r²SCAN predicts that Al1 B4 V1 [Immm] has a plasma frequency of 3.47 eV, a Fermi velocity vF (rms) of 4.20 ×10⁵ m/s, a resistivity–mean free path product (ρλ) of 18.2 ×10⁻¹⁶ Ω m², a lowest Drude plasma frequency of 3.23 eV, an ωp,max of 3.59 eV and a ρ × λ (best axis) of 17.8 ×10⁻¹⁶ Ω m².

r²SCAN+rVV10 predicts that La4 N2 Se1 Te2 [C2/m] has an energy above the ground-state hull of 5 meV per atom, a cohesive energy Ec of 5.80 eV atom⁻¹, a mass density of 6.21 g/cm³ and an E_form (SOC) of -1.996 eV atom⁻¹.

r²SCAN gives Mg6 Rh1 [Cmcm] an average partial charge on rhodium by Bader partitioning of -5.65 e.

r²SCAN gives PtSn4 [P4/nbm] a Fermi-level density of states g(EF) in the presence of SOC of 0.44 per eV per atom.

r²SCAN predicts that D022-ScAl3 has an elastic constant C11 of 170 GPa, an elastic constant C12 of 64.4 GPa, an elastic constant C13 of 42.0 GPa, an elastic constant C33 of 170 GPa, an elastic constant C44 of 73.8 GPa and an elastic constant C66 of 106 GPa.

r²SCAN gives Ge1 Li1 Se1 [R-3m] a volume per atom of 22.5 Å3/atom.

r²SCAN+rVV10 gives ordered Rb0.5K0.5Te [P-62m] a B0 of 15 GPa.

r²SCAN gives Au5 Cu4 Ge1 [P4/mmm] a mean Cu Bader volume of 10.9 Å3, a mean Au Bader volume of 18.5 Å3 and a mean Ge Bader volume of 16.8 Å3.

r²SCAN+rVV10 predicts that ordered In0.5Al0.5I2 [P21/m] has a main component Vzz of the EFG tensor at In of 2.40 ×10²¹ V/m², an In-site field-gradient asymmetry parameter of 0.86, a magnitude of the In quadrupole coupling constant of 44.8 MHz and a highest pure quadrupole resonance frequency of indium of 7.00 MHz.

r²SCAN predicts that Ba2 Ga1 Mg4 Si3 [P-4m2] has an average interband contribution to Im(ε) in the 800–2500 nm range of 14.

r²SCAN + spin-orbit coupling predicts that Ni6PtCu5 [Immm] has a magnetocrystalline anisotropy energy per unit volume of 1.02 MJ/m³, a magnetocrystalline energy of 0.14 meV per magnetic atom, a μ₀H_a of 9.6 T, a magnetic hardness parameter of 4.23, an upper limit of the energy product of 14 kJ/m³ and a spin magnetization μ₀M of 0.27 T.

r²SCAN gives Hf1 Ni1 Si3 [Cmmm] a plasma frequency of 3.45 eV, a Fermi velocity vF (rms) of 6.25 ×10⁵ m/s, a resistivity–mean free path product (ρλ) of 27.4 ×10⁻¹⁶ Ω m², a lowest Drude plasma frequency of 2.31 eV, an ωp,max of 4.01 eV and a ρ × λ (best axis) of 20.5 ×10⁻¹⁶ Ω m².

r²SCAN gives AuZn12Ga6 [R-3] a DOS at the Fermi level of 0.29 per eV per atom.

r²SCAN gives S3 Ti2 [C2/c] a partial DOS of Ti 3d states at EF per eV and Ti atom of 1.18 and a partial DOS of S 3p states at EF per eV and S atom of 0.11.

r²SCAN gives ordered Hf0.5Ti1.5Sb [I4mm] (remark: metallic, and in good metals electrons carry most of the heat) a ratio of bulk modulus to shear modulus of 3.26, a vl of 4.64 km/s, a shear sound velocity of 2.17 km/s, a Debye-averaged speed of sound of 2.44 km/s, a T_Debye of 270 K and a minimum lattice thermal conductivity κ_min of 0.69 W/m-K.

r²SCAN predicts that In4 La5 Pt2 [Pbam] has an average partial charge on lanthanum by Bader partitioning of 1.33 e, an average partial charge on platinum by Bader partitioning of -1.65 e and an average partial charge on indium by Bader partitioning of -0.83 e.

r²SCAN gives C6 K2 N6 Pt1 [P-31m] an elastic constant C11 of 18.9 GPa, an elastic constant C12 of 12.7 GPa, an elastic constant C13 of 15.2 GPa, an elastic constant C33 of 21.4 GPa, an elastic constant C44 of 11.6 GPa and an elastic constant C15 of 0.7 GPa.

r²SCAN predicts that Ni12 W1 Zn3 [P4/mmm] has a DOS at the Fermi level of 0.59 per eV per atom.

r²SCAN gives Pt1 Sn1 Ti6 [Pm-3] a formation energy of -0.49 eV atom⁻¹.

r²SCAN+U+rVV10 predicts that CsAgMoCl6 [P312] has a Curie temperature of 6.8 K, a T_MFA of 12 K, a Weiss temperature of 12 K, a bandwidth of spin-wave excitations of 4.6 meV, a spin-wave exchange stiffness D of 11 meV Å² and an exchange stiffness A of 0.03 pJ/m.

r²SCAN+rVV10 gives Cl6 Na1 Rb1 Th1 [P-31c] a closest Th–Cl contact distance of 2.69 Å, a closest Na–Cl contact distance of 2.78 Å and a closest Rb–Cl contact distance of 3.24 Å.

r²SCAN predicts that B1 Co4 Nd1 [P6/mmm] has a DOS at the Fermi level of 0.52 per eV per atom.

r²SCAN shifted to the HSE06 gap gives Ga1 Li1 O8 W2 [P2/c] a static index of refraction (electronic only) of 2.15, a high-frequency relative permittivity of 4.63, a RI at 589 nm of 2.21, a long-wavelength refractive-index anisotropy of 0.094, a birefringence (λ = 589 nm) of 0.103 and a reciprocal dispersive power of 28.

r²SCAN predicts that C1 N2 O2 Y2 [P63/mmc] has an elastic constant C11 of 193 GPa, an elastic constant C12 of 92.4 GPa, an elastic constant C13 of 88.3 GPa, an elastic constant C33 of 248 GPa and an elastic constant C44 of 8.8 GPa.